Simulation summary

Task: estimate the PBEsol ΔSCF on r²SCAN+rVV10 geometries result for an Al atom (bonded to C and 2 Cl, and to O of the surface) of intact adsorbed AlMeCl2 on Ru(0001), with a quarter layer of O in hcp hollows (2×2) (coverage 0.99 per nm²) (remark: its lab check passed, but had no case like this; its calibration, in a metal, may not carry over).
Answer: Al 2p3/2 core-level binding energy relative to E_F (calibrated against one experimental peak) 74.02 eV

Q: What does HSE06 on r²SCAN+rVV10 geometries give for layered hexagonal AlN co-doped with 8.33 cat% Mg and 8.33 cat% Hf, held flat (lattice-matched in plane to wurtzite (0001), biaxially strained by -2%, one SQS supercell (Al40Mg4Hf4N48)) (remark: not checked against measurements)?
A: The valence band maximum relative to that of the wurtzite film, aligned at the anions is 1.32 eV and the conduction band offset (this phase's CBM minus the wurtzite film's, aligned on the anions) is 0.45 eV.

Q: What does HSE06 on r²SCAN geometries give for an O atom (bonded to 1 In and 2 Ga; 3.99 Å from the defect) at interstitial H (charge +1; as a hydroxyl; nearest metals In at 2.4 Å, Ga at 2.4 Å, Ga at 2.5 Å, In at 2.6 Å and In at 3.8 Å) in a-InGaO (In:Ga = 1:1) (remark: such values missed their lab check; a learned potential made the glass)?
A: The ¹⁷O quadrupolar coupling constant C_Q is 6.35 MHz.

Q: What does DD-PBE0 on HSE06 geometries give for a complex of a Cr interstitial and Zn on a lattice site in Si (charge +1, spin 3/2, about C3v symmetry, nucleus: Si with 4 Si at 2.34 to 2.40 Å and 1 Cr at 2.57 Å, 2.57 Å from the atom with the most spin, mean of 3 alike) (remark: may be spin-contaminated; the isotropic part lacks core polarization)?
A: The isotropic part of the ²⁹Si hyperfine tensor is 6.50 MHz and the ²⁹Si anisotropic HFCC A_aniso (A∥ = A_iso + 2A_aniso) is 1.36 MHz.

Task: estimate the optB88-vdW//rev-vdW-DF2 result for MoCp(CO)2(NO) adsorbed on Mo(321) precovered with 6.6 CO per nm² (1.67 nm² cell) (remark: the same calculation in rev-vdW-DF2 missed its lab check on clean surfaces; it may split as it lands).
Answer: ΔE_ads relative to the clean surface (positive = weaker adsorption) 1.33 eV

Task: estimate the r²SCAN+rVV10 result for the band of the symmetric C-H stretch of CH2 bonded to C and Si (one mode per cell) at the reacting site after the step O-H* + Si(nPr)Cl3 → O-Si(nPr)Cl2* + HCl on hydroxylated m-HfO2(-111) surface (OH coverage: 2.3 nm⁻² terminal, 2.3 nm⁻² bridging) (computational cell 1.3 nm² in area) (remark: not checked against measurements; the product may have lower forms).
Answer: IR intensity per cell with the field normal to the surface 0.0 km/mol

Task: estimate the r²SCAN+rVV10 result for the band of the Hf-N stretch of N bonded to two C and Hf (mixed with the rock of CH3 bonded to N; symmetric N-C stretch of CH3 bonded to N; 2 modes per cell) at the reacting site after the step Zr-O-H* + Hf(NMe2)4 → Zr-O-Hf(NMe2)3* + HNMe2 (earlier: ZrCl4 binds at O-H and loses Cl as HCl, then H2O replaces the grafted group's Cl with OH, releasing HCl (three times)) on hydroxylated (101) face of α-cristobalite SiO2 with 4.9 OH nm⁻² present as single silanols (computational cell 1.6 nm² in area) (remark: the product may have lower forms).
Answer: average bond length for the stretching mode 2.031 angstrom, interatomic force constant along the bond axis, from the Cartesian Hessian 18.2 eV/Å² and relative contribution of the named vibration to the band 42 %

Q: What does PBEsol on r²SCAN geometries give for vacancy-mediated Ta diffusion in cubic NbC (Fm-3m) (substituting for Nb, as a complex with a vacant Nb site) (remark: the same calculation in r2SCAN missed its lab check; the ideal crystal is unstable in this method)?
A: The activation energy of diffusion at a fixed vacancy concentration is 5.49 eV.

Task: estimate the r²SCAN+rVV10//rev-vdW-DF2 result for CH3CH(CH3)NCHCNCH(CH3)CH3* → CH3CH(CH3)NCHCNC(CH3)CH3* + H* on Co/Si-terminated CoSi2(110) (remark: not checked against measurements).
Answer: reaction energy E_rxn, non-interacting separate adsorbates 0.28 eV

Task: estimate the r²SCAN+rVV10 result for a C dangling-bond center (C occupying an outermost-layer Si site, three back bonds to C) near the interface in model 4 of SiO2 on the (0001) and (000-1) faces of 4H-SiC (0.9 Å into the 4H-SiC from interface 1, the Si face, (0001), of 4H-SiC against SiO2, total charge 0, reaction: C-Cl + H2O → C-OH + HCl) (remark: one path at one site in one model; an end point may not be fully relaxed; not checked against measurements).
Answer: saddle-point energy measured from the neutral passivated site and a gas-phase H2O molecule at infinite separation 2.35 eV and product-state energy referenced to the isolated neutral passivated defect and gaseous H2O 0.27 eV

Task: estimate the r2SCAN result for a complex of a missing N atom and Si-site C in beta-Si3N4 (N site with 3 Si ligands, mean bond length 1.73 Å, net spin moment 0 μB when the charge is +1 and 1 μB when it is 0) (remark: such energies were too low in their lab check).
Answer: vertical emission energy for recombination of a conduction band electron with the defect in charge state +1 1.70 eV, optical ionization energy (vertical) for electron detrapping from charge 0 3.68 eV, vertical luminescence energy for valence-band hole capture, initial defect charge 0 1.31 eV and vertical optical ionization energy, hole to the valence band, initial charge state +1 3.29 eV

Q: What does ωB97M-V//ωB97X-D3(BJ) give for the gas-phase ligand exchange PtHCl(CO)2 + SiH4 → PtH2(CO)2 + SiH3Cl (remark: not checked against measurements)?
A: The H(TS) − ΣH(isolated starting reactants) at 298 K for step 1 of 2 on the singlet path is 62.2 kJ mol⁻¹.